Simulation summary

HSE06@PBE run on monoclinic ZnCd5S5Se (#3), ε_[001] = +1.5%, uniaxial finished: calculated minimum vertical band gap = 1.921 eV
vdW-DF-cx run on ZrSeTe, 2D form, under an in-plane biaxial strain of -3% (remark: doubtful) finished: workfunction = 4.84 eV
PBEsol run on cubic perovskite NbKO3 finished: ν_VRH = 0.239, vL (polycrystal) = 8.628 km/s, polycrystalline transverse sound velocity = 5.051 km/s, elastic-constant Debye temperature TD = 715.3 K
r2SCAN+D3(BJ) run on SiSe2 (Ibam), -1.2% uniaxial strain along [001] finished: conduction-band effective mass = 0.68 m_e
PBE run on orthorhombic NbTiGe4 (#22), -3% isotropic strain within the (001) plane finished: density of states N(E) averaged over approximately EF ± 0.2 eV = 0.334 states/eV per atom, ΔE vs. the undeformed cell = 26.40 meV per atom, avg. in-plane stress (+ = tension) = -8.930 GPa
HSE06 run on cubic ordered Sc0.25Al0.75N (#215), fixed GaAl3N4 cell finished: calculated minimum vertical band gap = 5.117 eV
PET-OMat-S+D3(BJ) (machine-learned potential) run on ZrOS (P213) finished: isotropic shear modulus μ (Hill approximation) = 52.49 GPa, polycrystalline Young's modulus (Hill) = 139.7 GPa, C11 = 203.6 GPa, C12 = 104.2 GPa, C44 = 54.45 GPa, ν_VRH = 0.331
PBE run on perovskite ScGdO3, biaxially strained by -1.5% in the (001) plane, cell otherwise fixed finished: net magnetic moment μ = 1.40 μ_B/atom
PBE+D3(BJ) run on hexagonal WSSe (#187) finished: mean atomic volume = 18.6 Å^3/atom
PBE run on rock-salt TiN (#225) finished: bulk modulus K = 279 GPa; vs measured: bulk modulus 292 GPa
PBEsol run on WMoSe4, sheet, on the lattice of WMoS4 finished: E_vac − E_CBM = 3.75 eV
PBEsol run on orthorhombic Cu2LiNaSe2 (#71) finished: mean atomic volume = 25.0 Å^3/atom
PBEsol run on orthorhombic GaAlCo2Ag2O6 (#25), spin-paired calculation (remark: doubtful: it includes the strain energy of another functional's geometry) finished: relative energy (reference: run with ferromagnetic initial moments) = 327.9 meV per Co atom
GFN1-xTB (tight binding) run on hexagonal ordered Ge0.75Si0.25 (#187), ε_[0001] = +2%, uniaxial finished: ΔE vs. the undeformed cell = 3.499 meV per atom, applied uniaxial stress (σ > 0 for tension) = 2.309 GPa
PBEsol run on cubic CuY (#221) finished: density of states N(E) averaged over approximately EF ± 0.2 eV = 0.583 states/eV per atom, mean Fermi speed = 5.838 10⁵ m/s, direction-averaged Drude plasma frequency = 5.230 eV, (ρλ)_avg over directions = 11.11 10⁻¹⁶ Ω m²
PBE run on trigonal ordered ZnS0.5Te0.5 (#156) finished: calculated band gap = 0.18 eV; vs measured: ZnS0.5Te0.5 (alloy): band gap 2.36 eV
PBEsol run on monoclinic AuCdP3 (#12) finished: calculated band gap = 0.00 eV
optB88-vdW run on monoclinic MoW2S3Se3 (#8), +1.5% isotropic strain within the (001) plane finished: mean atomic volume = 20.4 Å^3/atom
PBEsol run on rhombohedral SrPb2P2O8 (#166) finished: formation energy from the elements = -2.31 eV atom⁻¹
PBE run on monoclinic Ge2COS (#9), -1.5% isotropic strain within the (001) plane finished: mean atomic volume = 17.7 Å^3/atom
PBEsol run on orthorhombic SnGeSi4 (#44), -0.75% isotropic strain within the (001) plane finished: lattice parameter a = 3.962 Å, b-axis lattice constant = 3.968 Å, c = 17.09 Å, density = 3.755 g/cm^3, mean nearest-neighbour distance = 2.413 Å, shortest Sn–neighbor distance in the first coordination shell = 2.540 Å
PBE run on orthorhombic Ga2Ni2La3 (#57) finished: formation energy from the elements = -0.52 eV atom⁻¹
EAM (force field) run on orthorhombic AgAu2Co (#25) finished: mean atomic volume = 15.5 Å^3/atom
LAK run on tetragonal ZrHfPb2O6 (#99) finished: conduction-band effective mass = 0.34 m_e